DFT results

Ca3N6W2 in I4/mmm by PET-OMat-S (machine-learned potential) => lowest q = 0 optical phonon frequency ν_opt (minus sign if imaginary) -100.4 1/cm